Calculated properties

[r2SCAN+rVV10] short-circuited Pt/BaTiO3/Pt heterostructure (tetragonal P4mm film, all layers (001)-oriented), 17 cation planes, terminated in BaO, fcc platinum electrodes lattice-matched to the film, ideally abrupt single domain, all top-interface outermost cations Sr-substituted, polarization directed away from the top interface, numbering from the interface P points away from (remark: not checked against measurements): mean cation Bader charge in cation plane 13 = 1.56 e, mean cation Bader charge in cation plane 14 = 2.28 e, mean cation Bader charge in cation plane 15 = 1.57 e, mean cation Bader charge in cation plane 16 = 2.27 e, mean cation Bader charge in cation plane 17 = 1.54 e